Crystal  Case  Theory  Remark  Tensile (+) or compressive (−) surface stress along the cell's 7.33 Å axis [N/m]  Surface stress σs perpendicular to the 7.33 Å cell vector (negative if compressive) [N/m]  Surface shear stress magnitude along the 7.33 Å cell vector [N/m]
a free-standing (111) film of 2 cation layers cut from monoclinic (P21/c) ZrO2  with 4 × (O replaced by 2 F) on each face per 49 Å² cell  r2SCAN+rVV10  not checked against measurements  -1.52  0.42  0.84